Calculated properties

LiInS2 [Cmmm]
functional: Pollmann-Büttner model on PBEsol, with the ions' screening
direct exciton binding energy including phonon screening: 0.0630 eV
radius of the direct exciton with lattice screening: 15.7 Å